Q: What does r²SCAN+rVV10 give for the reaction C2H5* → C2H5(g) (desorption of a radical) at a surface As atom on otherwise clean GaAs(001)-c(4×4)β (a neighbouring As bears nothing, the dimer is the middle one of its block, 1.28 nm² cell) (remark: not checked against measurements)?
A: The reaction energy for desorption is 1.17 eV.

Q: What does RPBE//r²SCAN+rVV10 give for the reaction H* → H(g) (desorption of a radical) at a surface P atom on H-covered In0.5Ga0.5P(001)-2×2 (one H on each dimer, 1.28 nm² cell) (remark: not checked against measurements; one random arrangement of the alloy)?
A: The reaction energy for desorption is 3.18 eV.

Task: estimate the HSE06-D3(BJ)//r²SCAN+rVV10 result for the reaction H* → H(g) (desorption of a radical) at a surface Si atom on H-covered 3C-SiC(001)-2×1 (in-plane supercell area 1.52 nm²) (remark: not checked against measurements).
Answer: reaction energy for desorption 3.78 eV

Q: What does r²SCAN+rVV10 give for the reaction C2H5* → C2H5(g) (desorption of a radical) at a surface N adatom on N-adatom-decorated AlN(0001)-(2×2) covered with H apart from the reacting site (with an H-terminated Al neighbour, 1.00 nm² supercell) (remark: not checked against measurements)?
A: The reaction energy for desorption is 3.86 eV.